Calculated properties

Ga4As3P (P-43m) by r²SCAN+rVV10 → electron effective mass for density of states calculations 0.08 m₀, minimum directional electron effective mass 0.09 m₀, effective electron mass m_n* in the direction of largest mass 0.09 m₀, energy separation to the next conduction band at the CBM 0.24 eV, hole DOS mass 1.25 m₀, smallest principal effective mass of holes 0.37 m₀; vs measured: GaP0.25As0.75 (alloy, F-43m): electron mass = 0.15 m_e (5.7e+18 carriers per cm³, 300 K, n-type, reflectivity and Faraday rotation)